First-principles data

ωB97X-D3(BJ) run on protonolysis reaction BCl₃(g) + CH₃C(O)OH(g) → BCl₂OC(CH₃)(O)(g) + HCl(g) finished: B–Cl bond distance (reacting bond, first reactant) = 1.74 Å, MBO of the reacting B–Cl bond in reactant 1 = 1.33, B Hirshfeld charge (first reactant) = 0.16 e, length of the hydrogen–oxygen bond that reacts in the second reactant = 0.97 Å, Mayer bond order (MBO) of the reactive H–O bond in the second reactant = 0.95